First-principles data

[LAK on r²SCAN geometries] amorphous InGaZnO_x (In/Ga/Zn molar ratio 3/1/1), In atom (bonded to 4 O and 1 H; to 5 O without the defect; 1.99 Å from the defect) at an O vacancy holding one H (charge +1; as H on metal; the missing O was bonded to 3 In; nearest metals In at 2.1 Å, In at 2.1 Å, In at 2.1 Å, Ga at 3.5 Å and In at 3.8 Å) (remark: such values missed their lab check, which had only other elements; a learned potential made the glass): ¹¹⁵In quadrupolar coupling constant C_Q = -117 MHz
[HSE06 on r²SCAN geometries] melt-quenched amorphous InGaZnO4 (quench rate 3 K/ps), In atom (bonded to 5 O; to 6 O without the defect; 2.42 Å from the defect) at an O vacancy holding one H (charge +1; as H on metal; the missing O was bonded to 2 In and 1 Ga; nearest metals Ga at 1.8 Å, In at 2.0 Å, In at 2.4 Å, Zn at 3.2 Å and Zn at 3.3 Å) (remark: such values missed their lab check, which had only other elements; a learned potential made the glass): ¹¹⁵In quadrupolar coupling constant C_Q = 376 MHz
[r2SCAN] amorphous In-Ga-Zn oxide (In:Ga:Zn = 4:1:1), In atom (with a share of the trapped electrons; neighbours O at 2.13, 2.16, 2.18 and 2.23 Å; nearest metal Zn at 3.03 Å; 1.96 Å from the defect) at an O vacancy (charge 0; the missing O was bonded to 3 In and 1 Zn; nearest metals Zn at 1.9 Å, In at 2.0 Å, In at 2.1 Å, In at 2.3 Å and In at 3.7 Å) (remark: such values missed their lab check, which had only other elements; a learned potential made the glass; it may ionize in a larger cell): ¹¹⁵In quadrupolar coupling constant C_Q = 211 MHz, η (EFG) = 0.63
[HSE06 on r²SCAN geometries] amorphous InGaZnO_x (In/Ga/Zn molar ratio 2/1/1), In atom (bonded to 6 O at 2.14 to 2.40 Å), defect-free, melt-quenched sample 1 (remark: such values missed their lab check, which had only other elements; a learned potential made the glass): ¹¹⁵In quadrupolar coupling constant C_Q = -209 MHz
[HSE06 on r²SCAN geometries] amorphous InGaZnO_x (In/Ga/Zn molar ratio 3/1/2), In atom (bonded to 6 O; 3.60 Å from the defect) at interstitial H (charge -1; as H on metal; nearest metals Zn at 1.7 Å, Zn at 1.7 Å, In at 3.0 Å, In at 3.2 Å and Ga at 3.3 Å) (remark: such values missed their lab check, which had only other elements; a learned potential made the glass; the structure isn't a minimum in HSE06; usually not the lowest form at this charge; includes a lasting rearrangement of the glass): ¹¹⁵In quadrupolar coupling constant C_Q = -116 MHz
[HSE06 on r²SCAN geometries] amorphous In2O3, In atom (bonded to 5 O at 2.03 to 2.29 Å), defect-free, quenched sample 3 (remark: such values missed their lab check, which had only other elements; a learned potential made the glass): ¹¹⁵In quadrupolar coupling constant C_Q = 215 MHz
[r2SCAN] amorphous InGaZnO_x (In/Ga/Zn molar ratio 1/1/2), In atom (with a share of the trapped electrons; neighbours O at 2.14, 2.14, 2.39 and 2.46 Å; nearest metal Zn at 2.60 Å; 1.85 Å from the defect) at an O vacancy holding one H (charge -1; as H on metal; the missing O was bonded to 2 In and 2 Zn; nearest metals Zn at 1.6 Å, In at 1.9 Å, Zn at 2.3 Å, In at 2.8 Å and Zn at 3.5 Å) (remark: such values missed their lab check, which had only other elements; a learned potential made the glass; metals trap two of the electrons, and in HSE06 such forms are almost never as stable as charge +1): ¹¹⁵In quadrupolar coupling constant C_Q = -363 MHz, η (EFG) = 0.89
[HSE06 on r²SCAN geometries] amorphous InGaZnO_x (In/Ga/Zn molar ratio 5/1/3), In atom (bonded to 5 O at 2.05 to 2.33 Å), defect-free, melt-quenched sample 3 (remark: such values missed their lab check, which had only other elements; a learned potential made the glass): ¹¹⁵In quadrupolar coupling constant C_Q = -324 MHz